{"formula": "FrCuAs", "sg": "C2/m", "case": "(010) surface, 8.3 Å film", "xc": "optPBE-vdW", "remark": "doubtful: it includes the strain energy of another functional's geometry", "γ_surf [J/m²]": 0.62}
{"formula": "BaSc2S3", "sg": "P-3m1", "case": "(11-20) surface, 9.5 Å film", "xc": "HSE06", "density of electronic states g(E) within roughly 0.2 eV on either side of the Fermi level [states/eV per atom]": 0.354}
{"formula": "CaBe2Ge2-type SrPd₂Sb₂(1 0 0) surface", "case": "6.9 Å film", "xc": "HSE06", "density of electronic states g(E) within roughly 0.2 eV on either side of the Fermi level [states/eV per atom]": 0.508}
{"formula": "InAl₄Sb₅", "sg": "Imm2", "xc": "r2SCAN", "direction-averaged hole mass mh (harmonic mean) [m_0]": 0.201, "median energy of optical excitations [eV]": 3.812}
{"formula": "Y₂ZrPd₉", "sg": "P4/mmm", "case": "Pt dopant on a Pd site (site 4 of 4), 1 in 18", "xc": "rev-vdW-DF2", "density of electronic states g(E) within roughly 0.4 eV on either side of the Fermi level [states/eV per atom]": 0.480}
{"formula": "Pd₄Te(0 1 0) surface", "sg": "Fdd2", "case": "9.9 Å film", "xc": "vdW-DF-cx", "remark": "doubtful: it includes the strain energy of another functional's geometry", "γ_surf [J/m²]": 1.56}
{"formula": "Ni₆Zn₂Ge", "sg": "P-62m", "case": "neutral Ge-on-Ni antisite defect (12-fold site), 27-atom cell, from the pure elements", "xc": "LDA", "remark": "doubtful: it includes the strain energy of another functional's geometry", "formation enthalpy [eV]": 0.19}
{"formula": "HfV₂P", "sg": "Cmcm", "case": "neutral B interstitial, 24-atom cell", "xc": "r2SCAN", "density of electronic states g(E) within roughly 0.4 eV on either side of the Fermi level [states/eV per atom]": 0.498}
{"formula": "Pd₃PtGe₂(0 0 1) surface", "sg": "C2/c", "case": "7.6 Å film", "xc": "HSE06", "remark": "doubtful", "work function φ [eV]": 4.55}
{"formula": "KLi₂F₃(1 0 0) surface", "sg": "I4/mmm", "case": "3.8 Å film", "xc": "r2SCAN", "E_vac − E_CBM [eV]": 0.69}
{"formula": "Mg₅Zr₄", "sg": "I4/mmm", "xc": "AM05", "density of electronic states g(E) within roughly 0.4 eV on either side of the Fermi level [states/eV per atom]": 0.838}
{"formula": "Mg4NiO5", "sg": "C2/m", "xc": "r²SCAN+rVV10", "highest spin moment of any atom [μ_B]": 1.665}
{"formula": "ZnSb2", "sg": "P43212", "case": "(001) surface, 10.5 Å film", "xc": "HSE12s", "calculated E_gap [eV]": 1.29}
{"formula": "SrPt2As2", "sg": "P21/c", "case": "(010) surface, 8.9 Å film", "xc": "r2SCAN", "γ_surf [J/m²]": 0.67}
{"formula": "Ti₂TaW₂N₅", "sg": "P3m1", "case": "C dopant on a N site (next to 3 Ta and 3 Ti), 1 in 20", "xc": "r²SCAN+SOC", "density of electronic states g(E) within roughly 0.4 eV on either side of the Fermi level [states/eV per atom]": 0.411}
{"formula": "τ-MnAl", "case": "Fe dopant on a Mn site, 1 in 16", "xc": "BEEF-vdW", "density of electronic states g(E) within roughly 0.4 eV on either side of the Fermi level [states/eV per atom]": 0.597}